We ran ωB97M-V//ωB97X-D3(BJ) on gaseous Ru(acac)2(cod) (name: bis(acetylacetonato)(1,5-cyclooctadiene)ruthenium) and found that its Ru 4d character of the orbital vacated on vertical ionization is 78 %, its C 2p character of the orbital vacated on vertical ionization is 10 %, its O 2p character of the orbital vacated on vertical ionization is 9 % and its rms radius of the orbital vacated by ionization without geometry relaxation is 1.6 Å.